Simulation summary

| crystal | space group | functional | result |
|---|---|---|---|
| Bi2AsSe | R-3m | r²SCAN+rVV10 | As NQCC (absolute value) 30.7 MHz; maximum arsenic nuclear quadrupole resonance (NQR) frequency 15.4 MHz; electric field gradient Vzz at Se 8.87 ×10²¹ V/m²; asymmetry parameter η of the Se EFG tensor 0.00 |
| Hf2RuSi2 | C2/m | r2SCAN | reflectance (λ = 450 nm) 47 %; reflectance (λ = 550 nm) 49 %; reflectance (λ = 633 nm) 49 %; reflectance (λ = 650 nm) 48 % |